Calculated properties

amorphous ternary oxide containing gallium and zinc in a mole ratio of 5 to 1, Zn atom (with a share of the trapped electrons; neighbours O at 1.94, 2.05 and 2.31 Å; nearest metal Ga at 2.49 Å; 3.03 Å from the defect) at interstitial H (charge -1; as a hydroxyl; nearest metals Ga at 2.4 Å, Ga at 2.5 Å, Ga at 2.5 Å, Ga at 2.6 Å and Zn at 2.6 Å) / r²SCAN (remark: not checked against measurements; a learned potential made the glass; metals trap two of the electrons; includes a lasting rearrangement of the glass; without the cell's charged background, about 0.2 eV higher per unit of positive charge; with the core hole its sign may differ) / initial-state Zn 1s binding energy relative to the average for zinc in the defect-free film: 0.56 eV / Zn 1s BE shift (initial state only, same atom, defective minus pristine): 0.65 eV
amorphous ternary oxide containing gallium and zinc in a mole ratio of 1 to 2, Zn atom (bonded to 3 O and 1 H; to 4 O without the defect; 1.94 Å from the defect) at an O vacancy holding one H (charge +1; as H on metal; the missing O was bonded to 1 Ga and 3 Zn; nearest metals Ga at 1.8 Å, Zn at 2.0 Å, Zn at 2.3 Å, Zn at 3.1 Å and Ga at 3.4 Å) / r²SCAN (remark: not checked against measurements; a learned potential made the glass; includes a lasting rearrangement of the glass; without the cell's charged background, about 0.2 eV higher per unit of positive charge; with the core hole its sign may differ) / initial-state Zn 1s binding energy relative to the average for zinc in the defect-free film: 0.74 eV / Zn 1s BE shift (initial state only, same atom, defective minus pristine): 0.83 eV
amorphous ternary oxide containing indium and zinc in a mole ratio of 2 to 1, Zn atom (bonded to 4 O; 2.93 Å from the defect) at interstitial H (charge -1; as H on metal; nearest metals Zn at 1.6 Å, Zn at 1.8 Å, Zn at 2.9 Å, In at 2.9 Å and In at 3.1 Å) / r²SCAN (remark: not checked against measurements; a learned potential made the glass; usually not the lowest form at this charge; without the cell's charged background, about 0.2 eV higher per unit of positive charge; with the core hole its sign may differ) / initial-state Zn 1s binding energy relative to the average for zinc in the defect-free film: -0.47 eV / Zn 1s BE shift (initial state only, same atom, defective minus pristine): 0.00 eV
amorphous oxide with a metal composition of In:Ga:Zn = 1:3:6, Zn atom (bonded to 4 O; 3.61 Å from the defect) at an O vacancy with one H 2.4 Å away (charge -1; as H on metal; the missing O was bonded to 2 In, 1 Ga and 1 Zn; the metals nearest to the vacant site are In at 1.7 Å, Ga at 1.9 Å, Zn at 2.3 Å, In at 2.6 Å and Zn at 3.4 Å) / r²SCAN (remark: not checked against measurements; a learned potential made the glass; it may ionize in a larger cell; metals trap two of the electrons, and in HSE06 such forms are almost never as stable as charge +1; without the cell's charged background, about 0.2 eV higher per unit of positive charge; with the core hole its sign may differ) / initial-state Zn 1s binding energy relative to the average for zinc in the defect-free film: -0.29 eV / Zn 1s BE shift (initial state only, same atom, defective minus pristine): 0.01 eV
amorphous ternary oxide containing gallium and zinc in a mole ratio of 1 to 1, Zn atom (with a share of the trapped electrons; neighbours O at 1.93, 2.00 and 2.12 Å; nearest metal Ga at 2.56 Å; 1.77 Å from the defect) at an O vacancy (charge 0; the missing O was bonded to 1 Ga and 2 Zn; nearest metals Ga at 1.5 Å, Zn at 1.8 Å, Zn at 2.1 Å, Ga at 2.8 Å and Ga at 3.3 Å) / r²SCAN (remark: not checked against measurements; a learned potential made the glass; with the core hole its sign may differ) / initial-state Zn 1s binding energy relative to the average for zinc in the defect-free film: 0.72 eV / Zn 1s BE shift (initial state only, same atom, defective minus pristine): 0.69 eV
amorphous ternary oxide containing indium and zinc in a mole ratio of 1 to 2, Zn atom (bonded to 5 O; to 4 O without the defect; 3.92 Å from the defect) at interstitial H (charge -1; as H on metal; nearest metals Zn at 1.6 Å, In at 1.8 Å, Zn at 2.4 Å, Zn at 2.9 Å and Zn at 3.1 Å) / r²SCAN (remark: not checked against measurements; a learned potential made the glass; usually not the lowest form at this charge; without the cell's charged background, about 0.2 eV higher per unit of positive charge; with the core hole its sign may differ) / initial-state Zn 1s binding energy relative to the average for zinc in the defect-free film: -0.10 eV / Zn 1s BE shift (initial state only, same atom, defective minus pristine): 0.07 eV
amorphous ternary oxide containing indium and zinc in a mole ratio of 1 to 5, Zn atom (bonded to 4 O; to 5 O without the defect; 2.56 Å from the defect) at an O vacancy holding two H (charge +2; as one H on metal and a hydroxyl; the missing O was bonded to 4 Zn; nearest metals Zn at 1.7 Å, Zn at 2.0 Å, Zn at 2.2 Å, Zn at 2.6 Å and In at 3.1 Å) / r²SCAN (remark: not checked against measurements; a learned potential made the glass; includes a lasting rearrangement of the glass; without the cell's charged background, about 0.2 eV higher per unit of positive charge; with the core hole its sign may differ) / initial-state Zn 1s binding energy relative to the average for zinc in the defect-free film: 0.26 eV / Zn 1s BE shift (initial state only, same atom, defective minus pristine): 0.25 eV
amorphous oxide with a metal composition of In:Ga:Zn = 5:1:3, Zn atom (bonded to 3 O and 1 H; to 4 O without the defect; 1.78 Å from the defect) at an O vacancy with one H 3.8 Å away (charge -1; as H on metal; the missing O was bonded to 1 Ga and 2 Zn; the metals nearest to the vacant site are In at 1.6 Å, In at 1.8 Å, Zn at 1.9 Å, Zn at 3.5 Å and In at 3.6 Å) / r²SCAN (remark: not checked against measurements; a learned potential made the glass; it may ionize in a larger cell; metals trap two of the electrons, and in HSE06 such forms are almost never as stable as charge +1; without the cell's charged background, about 0.2 eV higher per unit of positive charge; with the core hole its sign may differ) / initial-state Zn 1s binding energy relative to the average for zinc in the defect-free film: 0.60 eV / Zn 1s BE shift (initial state only, same atom, defective minus pristine): 0.75 eV
amorphous oxide with a metal composition of In:Ga:Zn = 1:2:1, Zn atom (bonded to 4 O; 2.95 Å from the defect) at interstitial H (charge -1; as H on metal; nearest metals Ga at 1.6 Å, Zn at 2.1 Å, In at 2.8 Å, Zn at 3.0 Å and Zn at 3.2 Å) / r²SCAN (remark: not checked against measurements; a learned potential made the glass; usually not the lowest form at this charge; without the cell's charged background, about 0.2 eV higher per unit of positive charge; with the core hole its sign may differ) / initial-state Zn 1s binding energy relative to the average for zinc in the defect-free film: -0.38 eV / Zn 1s BE shift (initial state only, same atom, defective minus pristine): 0.08 eV
amorphous oxide with a metal composition of In:Ga:Zn = 2:1:2, Zn atom (bonded to 5 O; 3.73 Å from the defect) at an O vacancy holding one H (charge +1; as H on metal; the missing O was bonded to 1 Ga and 3 Zn; nearest metals Zn at 2.0 Å, Zn at 2.2 Å, Ga at 2.3 Å, Zn at 2.7 Å and Zn at 3.3 Å) / r²SCAN (remark: not checked against measurements; a learned potential made the glass; without the cell's charged background, about 0.2 eV higher per unit of positive charge; with the core hole its sign may differ) / initial-state Zn 1s binding energy relative to the average for zinc in the defect-free film: -0.46 eV / Zn 1s BE shift (initial state only, same atom, defective minus pristine): 0.03 eV
amorphous oxide with a metal composition of In:Ga:Zn = 1:3:2, Zn atom (bonded to 5 O; to 4 O without the defect; 3.75 Å from the defect) at interstitial H (charge -1; as H on metal; nearest metals Ga at 1.8 Å, Zn at 1.8 Å, Zn at 2.8 Å, In at 2.9 Å and Ga at 3.1 Å) / r²SCAN (remark: not checked against measurements; a learned potential made the glass; usually not the lowest form at this charge; without the cell's charged background, about 0.2 eV higher per unit of positive charge; with the core hole its sign may differ) / initial-state Zn 1s binding energy relative to the average for zinc in the defect-free film: 0.13 eV / Zn 1s BE shift (initial state only, same atom, defective minus pristine): -0.18 eV
amorphous ternary oxide containing gallium and zinc in a mole ratio of 2 to 1, Zn atom (bonded to 5 O; 3.75 Å from the defect) at an O vacancy (charge +2; the missing O was bonded to 3 Ga and 1 Zn; nearest metals Ga at 2.4 Å, Ga at 2.4 Å, Ga at 2.5 Å, Zn at 2.7 Å and Zn at 3.0 Å) / r²SCAN (remark: not checked against measurements; a learned potential made the glass; includes a lasting rearrangement of the glass; without the cell's charged background, about 0.2 eV higher per unit of positive charge; with the core hole its sign may differ) / initial-state Zn 1s binding energy relative to the average for zinc in the defect-free film: 0.05 eV / Zn 1s BE shift (initial state only, same atom, defective minus pristine): 0.17 eV
amorphous Ga-Zn oxide (Ga:Zn = 1:5), Zn atom (bonded to 4 O; to 5 O without the defect; 3.11 Å from the defect) at interstitial H (charge +1; as a hydroxyl; nearest metals Zn at 2.3 Å, Zn at 2.3 Å, Zn at 2.4 Å, Zn at 2.6 Å and Zn at 2.9 Å) / r²SCAN (remark: not checked against measurements; a learned potential made the glass; without the cell's charged background, about 0.2 eV higher per unit of positive charge; with the core hole its sign may differ) / initial-state Zn 1s binding energy relative to the average for zinc in the defect-free film: 0.02 eV / Zn 1s BE shift (initial state only, same atom, defective minus pristine): 0.06 eV
amorphous In-Ga-Zn oxide (In:Ga:Zn = 1:1:2), Zn atom (bonded to 4 O; 2.43 Å from the defect) at interstitial H (charge +1; as a hydroxyl; nearest metals Zn at 2.4 Å, In at 2.6 Å, In at 2.7 Å, Zn at 2.9 Å and Zn at 3.0 Å) / r²SCAN (remark: not checked against measurements; a learned potential made the glass; without the cell's charged background, about 0.2 eV higher per unit of positive charge; with the core hole its sign may differ) / initial-state Zn 1s binding energy relative to the average for zinc in the defect-free film: -0.12 eV / Zn 1s BE shift (initial state only, same atom, defective minus pristine): 0.43 eV
InGaZnO4 in the amorphous phase, Zn atom (bonded to 4 O; 3.65 Å from the defect) at an O vacancy with one H 2.1 Å away (charge -1; as H on metal; the missing O was bonded to 1 Ga and 2 Zn; the metals nearest to the vacant site are Zn at 1.4 Å, Ga at 1.6 Å, Zn at 2.8 Å, Zn at 3.4 Å and Zn at 3.6 Å) / r²SCAN (remark: not checked against measurements; a learned potential made the glass; metals trap two of the electrons, and in HSE06 such forms are almost never as stable as charge +1; without the cell's charged background, about 0.2 eV higher per unit of positive charge; with the core hole its sign may differ) / initial-state Zn 1s binding energy relative to the average for zinc in the defect-free film: 0.26 eV / Zn 1s BE shift (initial state only, same atom, defective minus pristine): 0.07 eV
amorphous In-Ga-Zn oxide (In:Ga:Zn = 5:1:6), Zn atom (bonded to 4 O; 3.78 Å from the defect) at an O vacancy (charge +2; the missing O was bonded to 4 Zn; nearest metals Zn at 2.0 Å, Zn at 2.1 Å, Zn at 2.1 Å, Zn at 2.3 Å and Ga at 3.3 Å) / r²SCAN (remark: not checked against measurements; a learned potential made the glass; without the cell's charged background, about 0.2 eV higher per unit of positive charge; with the core hole its sign may differ) / initial-state Zn 1s binding energy relative to the average for zinc in the defect-free film: 0.06 eV / Zn 1s BE shift (initial state only, same atom, defective minus pristine): -0.14 eV